We ran LDA on D03 Cu$_{3}$Al (uniaxial strain ε = +0.5% along [111]) and found that its cell volume per atom is 11.7 Å³ per atom. We ran r2SCAN+D4 on Xe in #225 and found that its cell volume per atom is 62.3 Å³ per atom.